Formula	System	Functional	Remark	Result
free-standing monolayer 1T-PtSe2 with one Se vacancy in the upper face	in a periodic sheet of 47 atoms	HSE06+rVV10 on r²SCAN+rVV10 geometries	-	highest filled level relative to the vacuum (upper face) -5.93 eV; lowest empty level relative to the vacuum (upper face) -4.52 eV
free-standing pristine monolayer 1T-HfSe2	-	r²SCAN+rVV10	-	highest occupied molecular orbital (HOMO) energy with respect to vacuum -5.88 eV; E_LUMO vs. vacuum -4.96 eV
one Co atom on free-standing monolayer 1H-WSe2 with O in place of one Se of the upper face	where it lands from above, in a periodic sheet of 81 atoms	HSE06+rVV10 on r²SCAN+rVV10 geometries	-	highest occupied eigenvalue aligned to the electrostatic vacuum potential on the atom's side -4.06 eV; LUMO energy relative to the vacuum level on the atom's side -3.59 eV
lone Ta adatom on a suspended h-BN sheet, one layer thick, with a tetravacancy of one N and its three neighbours, its 6 edge atoms replaced by O	where it lands, in a periodic sheet of 68 atoms	HSE06+rVV10 on r²SCAN+rVV10 geometries	-	highest occupied eigenvalue aligned to the electrostatic vacuum potential on the atom's side -4.20 eV; LUMO energy relative to the vacuum level on the atom's side -2.03 eV
one Zn atom on suspended single-layer 1H-MoS2 with one O substituting for S on the upper side	where it lands from above, in a periodic sheet of 81 atoms	HSE06+rVV10 on r²SCAN+rVV10 geometries	-	highest occupied eigenvalue aligned to the electrostatic vacuum potential on the atom's side -5.72 eV; LUMO energy relative to the vacuum level on the atom's side -4.36 eV
one Co atom on substrate-free monolayer 1H-WS2 with one vacant W site	where it lands, in a periodic sheet of 80 atoms	r²SCAN+rVV10	-	highest occupied eigenvalue aligned to the electrostatic vacuum potential on the atom's side -5.42 eV; LUMO energy relative to the vacuum level on the atom's side -5.04 eV
one Cu atom on free-standing pristine monolayer 1H-MoS2, at 4% biaxial tension	where it lands, in a periodic sheet of 81 atoms	r²SCAN+rVV10	the spin state depends on the k-mesh	highest occupied eigenvalue aligned to the electrostatic vacuum potential on the atom's side -4.88 eV; LUMO energy relative to the vacuum level on the atom's side -4.77 eV
Mg adatom on a free-standing 1T-PtSe2 monolayer with a nearest-neighbour Se divacancy across the layer, one vacancy in the top and one in the bottom face	where it lands, in a periodic sheet of 46 atoms	HSE06+rVV10 on r²SCAN+rVV10 geometries	-	highest occupied eigenvalue aligned to the electrostatic vacuum potential on the atom's side -5.46 eV; LUMO energy relative to the vacuum level on the atom's side -4.51 eV